Computed values

| formula | system | functional | remark | result |
|---|---|---|---|---|
| InGaZnO4 in the amorphous state | reaction Zn-O + HF → Zn-F + H-O of one molecule with one Zn-O bond, 3-bond average, typical sites | rev-vdW-DF2 on r2SCAN+rVV10 geometries | the same calculation in r2SCAN+rVV10 missed its lab check on reaction energies; a learned potential made the glass; the search is unsure in glasses with a metal; many such bonds gave no path; at some sites the attacked bond doesn't fully break; at some sites it includes a lasting rearrangement of the glass | energy change on reaction, starting from the free gas and the gas-free glass (negative when favoured) 0.12 eV |
| a-Si3N4 with 4.3 NH2/nm² and 4.3 NH/nm² | reaction Mo(CO)6 → Mo(CO)5* + CO at a full inhibitor layer of acetylacetone (enol) (bound by Hacac + NH2* → C5H7O2* + NH3; 3.4 per nm²), less one molecule per cell,, 1.16 nm² periodic slab model | optB88-vdW//r2SCAN+rVV10 | not checked against measurements; from a constrained structure, not a true saddle; its edge-sharing tetrahedra may be unusually reactive; one patch of a glass that a learned potential made; the slab has a lower form | apparent barrier (transition state vs. separated reactants) 1.10 eV; activation barrier relative to the adsorbed state 1.98 eV; ΔE_TS = E_TS(with inhibitor) − E_TS(without inhibitor), best site on each surface 0.67 eV |